First-principles data

CaLaThB<sub>3</sub>N<sub>6</sub> (space group P-1)
functional: r²SCAN+rVV10
K<sub>0</sub>: 138 GPa

NaMn<sub>3</sub>V<sub>4</sub>O<sub>12</sub> (space group Im-3)
functional: r²SCAN+U
K<sub>0</sub>: 218 GPa

Na<sub>2</sub>LaTi<sub>2</sub>RuO<sub>9</sub> (space group P-3c1)
functional: r²SCAN+U
K<sub>0</sub>: 177 GPa

HgPd<sub>3</sub>Te<sub>4</sub> (space group C2/m)
functional: r²SCAN+rVV10
K<sub>0</sub>: 33 GPa

Sc<sub>4</sub>Ti<sub>2</sub>CO<sub>3</sub>N<sub>2</sub> (space group P-3m1)
functional: r²SCAN
K<sub>0</sub>: 207 GPa

Fe3RuAl4 (space group I4/mmm)
functional: r²SCAN
K<sub>0</sub>: 140 GPa

ScRhTiO<sub>6</sub> (space group P312)
functional: r²SCAN+U
K<sub>0</sub>: 183 GPa

TlIn<sub>3</sub>S<sub>5</sub> (space group C2/m)
functional: r²SCAN
K<sub>0</sub>: 38 GPa

Sr<sub>7</sub>Sc<sub>6</sub>ZrO<sub>18</sub> (space group R-3)
functional: r²SCAN
K<sub>0</sub>: 122 GPa

Ag<sub>3</sub>HSe<sub>2</sub>O<sub>8</sub> (space group P-1)
functional: r²SCAN
K<sub>0</sub>: 27 GPa

Li<sub>3</sub>FeO<sub>4</sub> (space group P2/c)
functional: r²SCAN+U
K<sub>0</sub>: 103 GPa

Hf<sub>3</sub>Fe<sub>2</sub>CuSn<sub>3</sub> (space group P-62m)
functional: PBEsol
K<sub>0</sub>: 139 GPa

BaC<sub>2</sub> (barium carbide) (space group Cmcm)
functional: r²SCAN
K<sub>0</sub>: 75 GPa

CoTa2O6 (space group Pbcn)
functional: r²SCAN+U
K<sub>0</sub>: 167 GPa

W<sub>2</sub>MnB<sub>2</sub> (space group P4/mbm)
functional: r²SCAN
K<sub>0</sub>: 313 GPa

FeIrO<sub>3</sub> (space group P6<sub>3</sub>/mmc)
functional: r²SCAN
K<sub>0</sub>: 214 GPa

LiYTeSe (space group R3m)
functional: r²SCAN+rVV10
K<sub>0</sub>: 41 GPa

Mo(NH3)4O(OH)·2H2O (space group Cm)
functional: r²SCAN+rVV10
K<sub>0</sub>: 26 GPa

HfSnF<sub>8</sub> (space group Cmmm)
functional: r²SCAN
K<sub>0</sub>: 60 GPa

Ga<sub>4</sub>BiAs<sub>3</sub> (space group P-43m)
functional: r²SCAN+rVV10
K<sub>0</sub>: 64 GPa

Ag<sub>12</sub>PdAu<sub>3</sub>Te<sub>6</sub>Cl<sub>2</sub> (space group R32)
functional: r²SCAN+rVV10
K<sub>0</sub>: 50 GPa

Ac<sub>2</sub>PtBiSb (space group P-6m2)
functional: r²SCAN+D4
K<sub>0</sub>: 72 GPa

MgHfFe2Si2H2 (space group P4mm)
functional: PBEsol
K<sub>0</sub>: 138 GPa

AcCuO₃ (space group Pm3̄m)
functional: r²SCAN+U
K<sub>0</sub>: 168 GPa